[harmonic transition-state theory on RPBE//rev-vdW-DF2] the reaction Al(CH3CH(CH2)CH3)2(Me-amd)* → Al(CH3CH(CH2)CH3)(Me-amd)* + CH3CH(CH2)CH3* on Al/Cu-terminated η2-CuAl(001) (axes b < c < a), Me-amd: N,N'-dimethylacetamidinate: common logarithm of the rate constant of the back reaction in s⁻¹ per site, at 300 °C and unit coverages = 0.7, log10 of the reaction probability per gas-surface collision at 300 °C = -13.4
[harmonic transition-state theory on RPBE//rev-vdW-DF2] the reaction OH* → H* + O* on Al/Rh-terminated RhAl(110) precovered with 8.9 O per nm², 1.01 nm² cell (remark: the surface itself rearranges; the layer rearranges into a higher form than its reference, and a lower one may exist; the barrier may be too high, as the path starts above the reactants' lowest state; may include a further rebuilding of the surface): common logarithm of the rate constant of the back reaction in s⁻¹ per site, at 300 °C and unit coverages = 4.9
[harmonic transition-state theory on rev-vdW-DF2] reaction Ni(Cp)* → Ni(cyclo[CCHCHCHCH])* + H* on Ni-terminated δ-Ni2Si(100) (axes b < a < c) (remark: this method missed its lab check on barriers; an adsorbate's ring lies on the surface, and has nearly left its metal): common logarithm of the rate constant of the back reaction in s⁻¹ per site, at 300 °C and unit coverages = 11.1
[harmonic transition-state theory on optB88-vdW//rev-vdW-DF2] Si2H6* + F* -> SiH3SiH2* + HF* on Si/Ti-terminated C54 TiSi2 (131) (lattice parameters a < b < c) (remark: the same calculation in rev-vdW-DF2 missed its lab check on barriers; an adsorbate has partly split): common logarithm of the rate constant of the back reaction in s⁻¹ per site, at 300 °C and unit coverages = 3.6